First-principles data

Crystal; Space group; System; Theory; Remark; Result
(100)-oriented La4Ag3Sn surface; No. 139; d_slab = 5.4 Å; r2SCAN; -; surface energy σ 0.80 J m-2
ordered Hf0.5Zr0.5STe; -; ultrathin sheet; r2SCAN; -; E_vac − E_VBM 5.17 eV
(100)-oriented La2Rh2In surface; No. 127; d_slab = 3.8 Å; HSE12; doubtful: it includes the strain energy of another functional's geometry; surface energy σ 0.98 J m-2
TiTaCo2; No. 123; neutral Co vacancy (V_Co), vs. pure elements, 32 atoms/cell; r²SCAN+rVV10; -; formation energy 1.53 eV
ScVO4; No. 15; Ge atom occupying a vanadium lattice site (Ge_V), 1 of 4 replaced; mBEEF; -; "total spin magnetic moment of the cell 1 Bohr magnetons; largest local magnetic moment (spin contribution) 0.118 Bohr magnetons"
Ta4V4Pd; No. 8; -; AM05; -; N(E) within ~0.4 eV of E_F 1.047 states/eV per atom
CePd2In8; No. 12; -; HSE12s; -; N(E) within ~0.4 eV of E_F 0.459 states/eV per atom
(100)-oriented CoPt2 surface; No. 139; d_slab = 6.7 Å; vdW-DF-cx; -; E_vac − E_F 4.68 eV
Ag2CdSiS3Se; No. 8; As atom occupying a Se lattice site (As_Se), 1 of 4 replaced; LDA; -; "calculated max. energy gap near E_F 0.448 eV; calculated ε(lowest unoccupied) − ε(highest occupied) 0.000 eV"
MnS2; -; neutral Mn vacancy (V_Mn) in a sheet, 36 atoms/cell; LDA; -; E_vac − E_F 6.26 eV
Mg2LaPd; No. 63; -; SevenNet-l3i5 (machine-learned potential); -; bulk modulus B 52 GPa
YPd3Au4; No. 12; -; r2SCAN; -; N(E) within ~0.4 eV of E_F 0.459 states/eV per atom
Pd2AuSn4; R-3m; (0001) surface, 9.2 Å film; PBEsol+DMFT; -; "largest lasting magnetic moment of any d shell in the paramagnetic regime 0.018 Bohr magnetons; largest instantaneous d-electron local moment 0.708 Bohr magnetons; quasiparticle mass renormalisation 1.005"
(110)-oriented Ti2W surface; No. 139; d_slab = 11.3 Å; r2SCAN; -; calculated band gap 0.00 eV
Cs2PdS2; No. 71; -; evGW@r²SCAN; -; "calculated max. energy gap near E_F 2.826 eV; calculated ε(lowest unoccupied) − ε(highest occupied) 2.826 eV"
(0001)-oriented Ni3Ge2 surface; No. 166; d_slab = 6.1 Å; vdW-DF-cx; doubtful: it includes the strain energy of another functional's geometry; surface energy σ 1.68 J m-2